Computed values

* GaAl4As2N3 (C2): r2SCAN calculated density 4.242 g/cc, nearest-neighbor distance averaged over all atoms 2.024 Å, unit-cell parameter a 10.73 Å, unit-cell edge length b 4.872 Å, unit-cell edge length c 7.699 Å, conventional-cell β 134.0 °
* half-Heusler ScPdSb (F-43m), +1.5% biaxial strain in the (001) plane: r2SCAN calculated density 6.986 g/cc, nearest-neighbor distance averaged over all atoms 2.763 Å, shortest Sc–neighbor distance in the first coordination shell 2.763 Å, maximum first-shell bond length around scandium 2.763 Å, perpendicular strain ε⊥ along the (001) normal -1.466 %
* Hf2Zr2Co4ZnCd (C2): r2SCAN calculated density 9.877 g/cc, nearest-neighbor distance averaged over all atoms 2.450 Å, unit-cell parameter a 6.670 Å, unit-cell edge length b 7.352 Å, unit-cell edge length c 6.710 Å, conventional-cell β 103.1 °
* ordered AgIn0.75Ga0.25O2 (P-3m1): r2SCAN calculated density 7.195 g/cc, nearest-neighbor distance averaged over all atoms 2.097 Å, unit-cell parameter a 3.206 Å, unit-cell edge length c 25.24 Å, mean bond length between the Ag site and its 2 nearest neighbours 2.088 Å